First-principles data

- wurtzite GaN (P6₃mc, No. 186), Ru replacing Ga, charge +2, spin 1/2, about Cs symmetry, nucleus: Ga with 4 N at 1.92 to 2.03 Å, 3.2 Å from the atom with the most spin, mean of 2 alike: DD-PBE0 on HSE06 geometries ⁶⁹Ga quadrupole coupling constant 27.5 MHz, site spin magnetisation (Voronoi-cell integration) 0.003 electrons